Computed values

Ba<sub>3</sub>ScPb<sub>2</sub>O<sub>9</sub> (P-3m1), neutral vacant Ba site (VBa) (site 2 of 2), relative to the pure elements, supercell of 30 atoms
functional: DFT (r2SCAN)
E<sub>f</sub>: 10.32 eV

Cd<sub>2</sub>ZnS<sub>2</sub>Se (Cm), neutral vacant S site (VS) (next to 4 Cd), relative to the pure elements, supercell of 24 atoms
functional: rev-vdW-DF2
remark: doubtful: it includes the strain energy of another functional's geometry
E<sub>f</sub>: 2.28 eV

Sb4SSe3Te2 (Cm), neutral S-on-Sb antisite (site 2 of 4), 30-atom cell, from the pure elements
functional: r2SCAN+D3(BJ)
E<sub>f</sub>: 1.50 eV

HfZrTiPd<sub>2</sub>Ni<sub>2</sub>As<sub>4</sub> (Pm), neutral vacant As site (VAs) (7-fold site), relative to the pure elements, supercell of 44 atoms
functional: optB88-vdW
remark: doubtful: it includes the strain energy of another functional's geometry
E<sub>f</sub>: 2.67 eV

Ba2Lu2O5 (Ima2), neutral Li interstitial, 36-atom cell, from the pure elements
functional: SCAN+rVV10
remark: doubtful: it includes the strain energy of another functional's geometry
E<sub>f</sub>: 0.80 eV

GaTaO<sub>4</sub> (Pnc2), neutral vacant Ga site (VGa), relative to the pure elements, supercell of 24 atoms
functional: AM05
remark: doubtful: it includes the strain energy of another functional's geometry
E<sub>f</sub>: 9.25 eV

Mg3Pb4Se7 (C2/m), neutral Mg vacancy (site 1 of 2), 42-atom cell, from the pure elements
functional: hybrid DFT (HSE06)
remark: doubtful: it includes the strain energy of another functional's geometry
E<sub>f</sub>: 3.59 eV

Ta<sub>2</sub>NbMoB<sub>4</sub> (Amm2), neutral He interstitial defect (He<sub>i</sub>), relative to the pure elements, supercell of 24 atoms
functional: DFT-PBEsol
E<sub>f</sub>: 5.89 eV

cubic ZrN, neutral H interstitial defect (H<sub>i</sub>), N-rich limit, 32-atom supercell
functional: rev-vdW-DF2
remark: doubtful: it includes the strain energy of another functional's geometry
E<sub>f</sub>: 1.41 eV

Ga<sub>9</sub>NAs<sub>8</sub> (P31m), neutral vacant Ga site (VGa) (site 4 of 4), relative to the pure elements, supercell of 36 atoms
functional: DFT-PBEsol
remark: doubtful
E<sub>f</sub>: 2.64 eV

Sn2PtS2Se4 (P3m1), neutral Se vacancy (site 4 of 4), 36-atom cell, from the pure elements
functional: DFT (r2SCAN)
remark: doubtful: it includes the strain energy of another functional's geometry
E<sub>f</sub>: 1.42 eV

Sc<sub>4</sub>Ag<sub>2</sub>CuAl (R-3m), neutral vacant Sc site (VSc) (8-fold site), relative to the pure elements, supercell of 32 atoms
functional: DFT-PBEsol
E<sub>f</sub>: 2.09 eV